Computed values

1. V_O+NH near the interface of amorphous SiO2 on amorphous InGaZnO4, 3.3 Å deep in a-InGaZnO4, measured from interface 1: hybrid DFT (HSE06) (remark: one site in one model; the glass itself may hold the carrier; the passivant doesn't stay bonded at the defect; includes a wider rearrangement of the stack; an unsure charge correction; this method missed its lab check) thermodynamic transition level ε(+2/0) relative to the valence band maximum of amorphous InGaZnO4 1.81 eV
2. V_O near the a-Al2O3/a-InGaZnO4 interface, 2.0 Å deep in a-Al2O3, measured from interface 2: hybrid DFT (HSE06) (remark: one site in one model; one charge is only metastable; this method missed its lab check) thermodynamic transition level ε(+1/0) relative to the valence band maximum of amorphous InGaZnO4 2.88 eV